Computed values

| Compound | Space group | System | Functional | Remark | Result |
|---|---|---|---|---|---|
| ScAlO3 perovskite | - | Hf_{Al}, 1 in 8 | optB88-vdW | doubtful: differences from other cells or methods may come from unequal k-meshes, smearings or other settings | largest on-site spin moment 0.247 Bohr magnetons |
| SrMg6Ag2 | P4/mmm | K substituting for Sr, 1 in 4 | LDA | doubtful: it includes the strain energy of another functional's geometry | substitutional energy 1.39 eV |
| NbMoSn4 | I4/mcm, #140 | - | LDA+SOC | - | DOS within ~0.4 eV of E_F 0.610 states/eV per atom |
| Ag21Al2Sn | Immm, #71 | - | MACE-MPA-0 (machine-learned potential) | - | atomic volume 18.0 Å3/atom |